Calculated properties

According to transition-state theory on optB88-vdW//r²SCAN+rVV10, the reaction O-H* + RuCpEt(CO)2 → O-Ru(C5H5)(CO)2* + C2H6 (RuCpEt(CO)2 = dicarbonyl(cyclopentadienyl)(ethyl)ruthenium) at a full inhibitor layer of (dimethylamino)trimethylsilane (bound by SiMe3(NMe2) + H* → SiC3H9* + C2H7N; 2.8 per nm²) on amorphous SiO₂ with 4.1 OH per 100 Å² of surface (1.45 nm² surface unit cell, gas-phase pressure of 10 Pa) (remark: not checked against measurements; from a constrained structure, not a true saddle; one patch of a glass that a learned potential made; the final products' energy is unknown; the slab has a lower form; with estimated vibrations) has a log₁₀ of the net reaction rate per surface site (s⁻¹) at 150 °C, side reactions ignored of -37.0, a log₁₀ of the net reaction rate per surface site (s⁻¹) at 250 °C, side reactions ignored of -30.2 and a log₁₀ of the net reaction rate per surface site (s⁻¹) at 350 °C, side reactions ignored of -25.5.

At the transition-state theory on r²SCAN+rVV10 level, the reaction [C6H6N]* + HfCl4 → Cl* + [C6H6N]HfCl3 at a full inhibitor layer of aniline (bound by aniline → C6H6N* + ½ H2; 4.5 per nm²) on bare TiN(100) (1.78 nm² cell, gas at 10 Pa) (remark: not checked against measurements; from a constrained structure, not a true saddle; in the adsorbed product the ligand only bridges to the surface; other bonds change too; the constraint may raise the top; with estimated vibrations) shows a log₁₀ of the net reaction rate per surface site (s⁻¹) at 150 °C, side reactions ignored of -14.1, a log₁₀ of the net reaction rate per surface site (s⁻¹) at 250 °C, side reactions ignored of -11.6 and a log₁₀ of the net reaction rate per surface site (s⁻¹) at 350 °C, side reactions ignored of -9.9.